Task: estimate the RPBE result for RhIrO4 (Pmn21).
Answer: electronic DOS in a window of about ±0.4 eV centered on the Fermi energy 0.512 states/eV per atom

Task: estimate the DFT (r2SCAN) result for ZrHf7Si8 (Pmmm) (at 16 GPa).
Answer: electronic DOS in a window of about ±0.4 eV centered on the Fermi energy 0.389 states/eV per atom